Calculated properties

| Compound | Symmetry | System | Functional | Result |
|---|---|---|---|---|
| B$_{7}$N$_{4}$As$_{3}$ | No. 119 | - | SCAN+rVV10 | atomic volume 8.8 Å³/atom |
| In$_{7}$P$_{2}$As$_{3}$Sb$_{2}$ | No. 160 | - | DFT (PBEsol) | frequency of the lowest Γ-point optical mode (negative values denote imaginary frequencies) 22.23 cm^-1; lattice thermal conductivity at 300 K, averaged over x, y and z 7.656 W/m-K; κ$_{L}$ (⊥ c, 300 K) 8.359 W/m-K; κ$_{L}$,c(300 K) 6.249 W/m-K; directionally averaged lattice thermal conductivity at 300 K without isotope scattering 7.676 W/m-K |
| Li$_{2}$CdSnTe$_{4}$ | No. 121 | - | hybrid DFT (HSE06) | computed band-gap energy 1.62 eV |
| BaCaCu$_{2}$Zn$_{2}$ | No. 164 | - | PET-MAD-S 1.6 (machine-learned potential) | Voigt–Reuss–Hill shear modulus 13.57 GPa; Hill-averaged Young's modulus 37.00 GPa; C$_{11}$ 71.91 GPa; C$_{12}$ 43.45 GPa; C$_{13}$ 38.52 GPa; C$_{33}$ 43.99 GPa |
| CoCuAl$_{2}$ | No. 26 | - | DFT (PBEsol) | atomic volume 12.3 Å³/atom |
| Pt$_{3}$RhCu$_{2}$Al$_{6}$ | No. 107 | +1% biaxial strain parallel to (001) | N12 | atomic volume 13.8 Å³/atom |
| Li$_{2}$SiSe$_{3}$ | No. 44 | - | hybrid DFT (HSE06) | atomic volume 22.7 Å³/atom |
| Hf$_{2}$TiC$_{3}$ | No. 139 | in the Ta$_{2}$TiC$_{3}$ lattice | DFT (r2SCAN) | mean density of states in a window of roughly ±0.2 eV centred on E$_{F}$ 0.116 states/eV per atom |
| La$_{2}$Pd$_{2}$GeAs | No. 187 | P = 2 GPa | hybrid DFT (HSE06) | atomic volume 22.3 Å³/atom |
| KScO$_{2}$ | No. 194 | - | RPA@r2SCAN | formation enthalpy -3.06 eV atom⁻¹ |
| Zr$_{2}$Cu$_{2}$Si$_{2}$AsP | No. 99 | - | DFT (r2SCAN) | room-temperature resistivity 17.0 μΩ·cm |
| YB | No. 166 | - | DFT (PBEsol) | mean density of states in a window of roughly ±0.2 eV centred on E$_{F}$ 0.767 states/eV per atom; Fermi-surface average of v$_{F}$ 3.416 10⁵ m/s; direction-averaged Drude plasma frequency 4.268 eV; ħω_p,ab 4.800 eV; Drude plasma frequency for light polarized along c 2.927 eV; ρ × λ (directional average) 10.85 10⁻¹⁶ Ω m² |